Calculated properties

Q: What does DFT-PBEsol give for N2 V1 W1 (P4/mmm) (remark: doubtful)?
A: The density is 11.72 g/cc, the mean distance to the closest neighbouring atom is 2.090 Å, the a is 2.985 Å, the c is 4.181 Å and the avg. NN distance at the W site (6 neighbors) is 2.104 Å.